DFT results

We ran HSE06+D3(BJ) on ordered Cd0.5Hg0.5Se0.5Te0.5 (space group No. 160) (+3% biaxial strain in (0001), no Poisson relaxation) and found that its computed lowest direct bandgap is 0.229 eV.